Simulation summary

Molybdenum substituting for tantalum in cubic Tl$_3$TaS$_4$ (I$\bar{4}$3m, #217) (substitution level 1/4) was studied in DD-r2SCANH, where its calculated largest energy gap near the Fermi level equals 1.985 eV, its calculated energy of the lowest unoccupied state relative to the highest occupied state equals 0.609 eV, its total magnetic moment per cell equals 1 μB and its largest local spin magnetic moment μ$_{spin}$ equals 0.805 μB. Experimentally, undoped Tl3TaS4 (I-43m) has a band gap of 2.6 eV. Within rVV10, gallium substituting for zinc in orthorhombic LiZnCl$_3$ (Cmc2$_1$, #36) (substitution level 1/6) is found to have a calculated largest energy gap near the Fermi level of 2.081 eV and a calculated energy of the lowest unoccupied state relative to the highest occupied state of 0.127 eV.